Simulation summary

WPt3 intermetallic [I4/mmm], elements: metals by DFT (r2SCAN) => lowest antisite pair formation energy 0.33 eV
delafossite AuAlO2 [R-3m], elements: metals by DFT (r2SCAN) => lowest antisite pair formation energy 6.74 eV
half-Heusler ZrRuTe, elements: metals by DFT (r2SCAN) => lowest antisite pair formation energy 4.55 eV
titanium monosilicide (TiSi) [I4_1/amd], elements: metals by DFT (r2SCAN) => lowest antisite pair formation energy 4.66 eV
CsZn4As3 (cesium zinc arsenide) [P4/mmm], elements: metals by DFT (r2SCAN) => lowest antisite pair formation energy 2.53 eV
HfCo2Si2 [I4/mmm], elements: metals by DFT (r2SCAN) => lowest antisite pair formation energy 2.74 eV
LaGaSb2 [C2221] by r2SCAN+rVV10 => lowest antisite pair formation energy 0.85 eV
La3ZrSb5 (lanthanum zirconium antimonide) [P6_3/mcm], elements: metals by r2SCAN+rVV10 => lowest antisite pair formation energy 2.67 eV
inverse spinel magnesium ferrite [Imma], elements: metals by DFT (r2SCAN) => lowest antisite pair formation energy 0.05 eV
BaGa2Te4 (barium gallium telluride) [P422] by r2SCAN+rVV10 (remark: another defect is cheaper) => lowest antisite pair formation energy 3.61 eV
ThCr2Si2-type SrCo2Si2 [I4/mmm], elements: metals by DFT (r2SCAN) => lowest antisite pair formation energy 2.92 eV
AcAl2 intermetallic [Imma] by DFT (r2SCAN) (remark: another defect is cheaper) => lowest antisite pair formation energy 3.49 eV
ThCu2Si2 (thorium copper silicide) [I4/mmm], elements: metals by DFT (r2SCAN) => lowest antisite pair formation energy 1.53 eV
beta1-Cu3Al by DFT (r2SCAN) => lowest antisite pair formation energy 0.34 eV
CaPoO3 [R-3], elements: metals by DFT (r2SCAN) => lowest antisite pair formation energy 0.16 eV
Sr6Ce2O9 [C2/m], elements: metals by DFT (r2SCAN) => lowest antisite pair formation energy 0.07 eV
TiNi2Cd3 intermetallic [Fd-3m], elements: metals by DFT (r2SCAN) => lowest antisite pair formation energy 1.68 eV
Sb4TeSe5 [P2_1/c], elements: metals by r2SCAN+rVV10 => lowest antisite pair formation energy 1.42 eV
Sc5Si3 (scandium silicide) [P6_3/mcm], elements: metals by DFT (r2SCAN) (remark: another defect is cheaper) => lowest antisite pair formation energy 4.73 eV
ZrTa3N6 [P21/m] by DFT (r2SCAN) => lowest antisite pair formation energy 0.63 eV
CaZn2As2 (calcium zinc arsenide) [P-3m1], elements: metals by r2SCAN+rVV10 => lowest antisite pair formation energy 2.81 eV
Li15Au4 intermetallic [I-43d] by DFT (r2SCAN) => lowest antisite pair formation energy 0.74 eV
YNiGa2 intermetallic [Cmcm], elements: metals by DFT (r2SCAN) => lowest antisite pair formation energy 1.19 eV
LaFe3Pt2 intermetallic [P6/mmm], elements: metals by DFT (r2SCAN) => lowest antisite pair formation energy 0.56 eV
Li2HgGeSe4 [Pna2_1], elements: metals by r2SCAN+rVV10 => lowest antisite pair formation energy 0.15 eV
CaBe2As2 (calcium beryllium arsenide) [Pnma] by r2SCAN+rVV10 (remark: another defect is cheaper) => lowest antisite pair formation energy 4.02 eV
Fe4Co5Ge2 (iron cobalt germanide) [P-4m2], elements: metals by DFT (r2SCAN) => lowest antisite pair formation energy 0.76 eV
BaTm2Se4 (barium thulium selenide) [Pnma] by r2SCAN+rVV10 => lowest antisite pair formation energy 2.50 eV
RbTmZrSe4 (rubidium thulium zirconium selenide) [P-1], elements: metals by r2SCAN+rVV10 => lowest antisite pair formation energy 0.09 eV
copper(I) perrhenate (CuReO4) [Cmcm], elements: metals by DFT (r2SCAN) => lowest antisite pair formation energy 4.97 eV
Ca3Ga2Sn3O12 (calcium gallium tin oxide) [I4_1/acd], elements: metals by DFT (r2SCAN) => lowest antisite pair formation energy -0.19 eV
KCuZrTeSe2 [Pnma] by DFT (r2SCAN) (remark: another defect is cheaper) => lowest antisite pair formation energy 2.10 eV